Calculated properties

According to one-shot HSE06 on r2SCAN+rVV10 orbitals and geometries, an unsupported (011) nanosheet comprising 6 cationic layers of orthorhombic Pca21-ZrO2 (polar axis c, with 1 × (F⁻ added on the positive face and O replaced by F on the negative face) per 38 Å² cell) (remark: not checked against measurements; the bare film is only metastable) has an energy change ΔE on adding charges to the faces of the bare film by uptake of HF and loss of H2O (per pair, negative when favoured) of -3.898 eV and an IE shift vs. bare film (from bulk E_v, avg. of both faces) of 1.05 eV.
At the r2SCAN+rVV10 level, an unsupported (011) nanosheet comprising 8 cationic layers of orthorhombic Pca21-HfO2 (polar axis c, with 1 × (O added as a peroxide) on each face per 37 Å² cell) (remark: not checked against measurements; includes the effect of the field from its faces' net charge; the bare film is only metastable; it may have no barrier to the lower form; only metastable) shows an adsorption energy per O atom as peroxide, relative to the bare film and O2 (negative if favorable) of -0.007 eV.
According to r2SCAN on r2SCAN+rVV10 geometries, an unsupported (101) nanosheet comprising 8 cationic layers of orthorhombic Pca21-Hf0.5Zr0.5O2 (polar axis c, Hf and Zr in alternate planes, at -1.5% biaxial strain, with 1 × (OH⁻ added on the positive face and H⁺ added on the negative face) per 36 Å² cell) (remark: not checked against measurements; the bare film is only metastable) has a H2O adsorption energy per pair of charges placed on the faces, relative to the clean slab (negative if exothermic) of -3.541 eV.
At the LDA on r2SCAN+rVV10 geometries level, a free-standing (0001) film of 6 cation layers cut from wurtzite (P63mc) AlN (2×2 cell, with 1 × (Cl⁻ added on the positive face and H⁺ added on the negative face) per 33 Å² cell, faces named by its polarization as cut) (remark: not checked against measurements; the film left that phase as it relaxed, and what it became depends on the search; the bare film is only metastable) shows a HCl adsorption energy per pair of charges placed on the faces, relative to the clean slab (negative if exothermic) of -8.426 eV.
At the PBEsol on r2SCAN+rVV10 geometries level, a (0001)-cut slab of B4 (wurtzite, P63mc) ZnO with 6 cationic layers and vacuum on both sides (2×2 cell, with 4 × (NH2⁻ added on the positive face and H⁺ added on the negative face) per 36 Å² cell) (remark: not checked against measurements; includes the effect of the field from its faces' net charge; the bare film is only metastable) shows a NH3 adsorption energy per pair of charges placed on the faces, relative to the clean slab (negative if exothermic) of -0.922 eV.